Calculated properties

In dangling bond (backed by two P and one O) with added OH near the interface of Al2O3 on In-terminated InP(001), interface 1 (cation-terminated upper (001) face of InP under Al₂O₃), 0.4 Å into InP / hybrid DFT (HSE06) (remark: one site in one model; the site was built around H, so may be tight; a lower structure may be missing; the passivant also bonds to other atoms; not checked against measurements) / binding energy (positive if bound) relative to a free OH radical (charge 0 before and after): 3.97 eV / binding energy (positive if bound) relative to a free OH radical (Fermi level at the CBM of InP): 3.97 eV